DFT results

the prereaction complex for the ligand exchange ReF6(g) + AlCl3(g) → ReClF5(g) + AlCl2F(g) (doublet) was studied in ωB97X-D3(BJ), where its Al-F distance (bond that the reaction forms) equals 1.95 Å and its Al-F Mayer bond order (bond that the reaction forms) equals 0.38.